{"formula": "VS2", "sg": "P-3m1", "case": "isolated sheet, 3 layers thick", "xc": "PBE+D3(BJ)", "density of states within about 0.2 eV of the Fermi level [states/eV per atom]": 0.683}
{"formula": "(001)-oriented Mn2ZnS3 surface", "sg": "Immm", "case": "t_film = 16.0 Å", "xc": "GGA-PBEsol", "remark": "not the ground state", "density of states within about 0.2 eV of the Fermi level [states/eV per atom]": 0.439, "spin polarisation near the Fermi level [%]": -16.55, "largest spin moment on one atom [μB]": 3.905}
{"formula": "(001)-oriented rocksalt InAs surface", "case": "t_film = 11.3 Å", "xc": "GGA-PBEsol", "density of states within about 0.2 eV of the Fermi level [states/eV per atom]": 0.497}
{"formula": "C54 TiGe2", "sg": "Fddd", "xc": "GGA-PBE", "density of states within about 0.2 eV of the Fermi level [states/eV per atom]": 0.356}
{"formula": "(11-20)-oriented BaAu2 surface", "sg": "P6/mmm", "case": "t_film = 9.6 Å", "xc": "GGA-PBE", "remark": "doubtful", "density of states within about 0.2 eV of the Fermi level [states/eV per atom]": 0.281}
{"formula": "W3SiGe5", "sg": "Fmm2", "xc": "r²SCAN", "density of states within about 0.2 eV of the Fermi level [states/eV per atom]": 0.191}
{"formula": "AlNbTe4", "sg": "P2/m", "case": "sheet, 1 layer", "xc": "SCAN", "remark": "doubtful", "density of states within about 0.2 eV of the Fermi level [states/eV per atom]": 0.283}
{"formula": "Co3Ge2", "sg": "P-6m2", "case": "(11-20) surface, 5.8 Å film", "xc": "GGA-PBEsol", "density of states within about 0.2 eV of the Fermi level [states/eV per atom]": 1.111, "spin polarisation near the Fermi level [%]": -48.20, "largest spin moment on one atom [μB]": 1.060}
{"formula": "WP", "sg": "P-6m2", "case": "(11-20) surface, 9.6 Å film", "xc": "GGA-PBEsol", "density of states within about 0.2 eV of the Fermi level [states/eV per atom]": 0.723}
{"formula": "(100)-oriented SrSnP surface", "sg": "P4/nmm", "case": "t_film = 4.3 Å", "xc": "r²SCAN", "density of states within about 0.2 eV of the Fermi level [states/eV per atom]": 0.314}
{"formula": "(010)-oriented TiVSi4 surface", "sg": "P21/m", "case": "t_film = 7.1 Å", "xc": "r²SCAN", "density of states within about 0.2 eV of the Fermi level [states/eV per atom]": 0.502}
{"formula": "TiSnSSe3", "sg": "Cm", "xc": "PBE+D3(BJ)", "density of states within about 0.2 eV of the Fermi level [states/eV per atom]": 0.308}
{"formula": "epsilon-Ag3Sn", "sg": "Pmmn", "case": "(100) surface, 7.2 Å film", "xc": "DFT-LDA", "density of states within about 0.2 eV of the Fermi level [states/eV per atom]": 0.281}
{"formula": "Cu", "case": "(001)-oriented film, roughly 11 Å in thickness, outermost Cu sites occupied by Au", "xc": "GGA-PBEsol", "density of states within about 0.2 eV of the Fermi level [states/eV per atom]": 0.297}
{"formula": "Ba2AlAs", "sg": "Amm2", "case": "(010) surface, 5.1 Å film", "xc": "GGA-PBE", "density of states within about 0.2 eV of the Fermi level [states/eV per atom]": 1.457}
{"formula": "(001)-oriented Ni2GeSi surface", "sg": "P21/m", "case": "t_film = 5.7 Å", "xc": "rev-vdW-DF2", "density of states within about 0.2 eV of the Fermi level [states/eV per atom]": 0.482}
{"formula": "(010)-oriented Nb2WMo3 surface", "sg": "Cmm2", "case": "t_film = 9.0 Å", "xc": "GGA-PBEsol", "density of states within about 0.2 eV of the Fermi level [states/eV per atom]": 0.799}
{"formula": "Co", "case": "(0001)-oriented film, roughly 12 Å in thickness, outermost Co sites occupied by Ru", "xc": "PW91", "density of states within about 0.2 eV of the Fermi level [states/eV per atom]": 1.193, "spin polarisation near the Fermi level [%]": -20.00, "largest spin moment on one atom [μB]": 1.574}
{"formula": "(311)-oriented PdAl2 surface", "sg": "Fm-3m", "case": "t_film = 7.1 Å", "xc": "DFT-LDA", "density of states within about 0.2 eV of the Fermi level [states/eV per atom]": 0.459}
{"formula": "(110)-oriented WGeSi surface", "sg": "I4mm", "case": "t_film = 6.9 Å", "xc": "GGA-PBEsol", "density of states within about 0.2 eV of the Fermi level [states/eV per atom]": 0.669}
{"formula": "2H-NbSe2", "case": "isolated sheet, layer number N = 1", "xc": "DFT-LDA", "density of states within about 0.2 eV of the Fermi level [states/eV per atom]": 0.881}
{"formula": "(11-20)-oriented HfZrCN surface", "sg": "R3m", "case": "t_film = 9.7 Å", "xc": "GGA-PBEsol", "density of states within about 0.2 eV of the Fermi level [states/eV per atom]": 0.381}
{"formula": "(110)-oriented CsCl-type AgCd surface", "case": "t_film = 7.0 Å", "xc": "PW91", "remark": "doubtful", "density of states within about 0.2 eV of the Fermi level [states/eV per atom]": 0.359}
{"formula": "Ta2SnSe6", "sg": "C2/m", "case": "isolated sheet, 2 layers thick", "xc": "PBE+D3(BJ)", "density of states within about 0.2 eV of the Fermi level [states/eV per atom]": 0.320}